{"compound": "NbWS4", "space_group": "P-6m2", "system": "P substituting for S (next to 3 W), 1 in 16", "method": "PBE+D3(BJ)", "remark": "doubtful", "average DOS within approximately ±0.4 eV of the Fermi level [states/eV per atom]": 0.467}
{"compound": "orthorhombic NbN (niobium mononitride)", "space_group": "Amm2, orthorhombic", "system": "Ta_Nb defect, -1.2% equibiaxial strain parallel to (10-10), Ta doping level 12.5%", "method": "DFT (PBE)", "average DOS within approximately ±0.4 eV of the Fermi level [states/eV per atom]": 0.124}